Calculated properties

Within PBE, orthorhombic GaAl2N3 in Immm (+1% biaxial strain parallel to (001)) is found to have a strain energy per atom of 3.134 meV/atom and a ⟨σ∥⟩ (tension positive) of 5.742 GPa.
Within PET-OMat-S (machine-learned potential), RuNbO4 in Cmmm (+2.4% biaxial strain in the (100) plane, other dimensions held) is found to have a strain energy per atom of 22.21 meV/atom and a ⟨σ∥⟩ (tension positive) of 12.08 GPa.
Within PET-OMAD-S+D3(BJ) (machine-learned potential), orthorhombic TiF2Br2 in Cmmm (-1% biaxial strain parallel to (010)) is found to have a strain energy per atom of 2.473 meV/atom and a ⟨σ∥⟩ (tension positive) of -1.755 GPa.
Within PET-MAD-S 1.6 (machine-learned potential), an ultrathin sheet of TiSnSSe3 (uniaxially strained by +3% along a shortest lattice vector, transverse dimensions unchanged) is found to have a strain energy per atom of 5.818 meV/atom and a 2D uniaxial stress σ (positive in tension) of 1.543 N/m.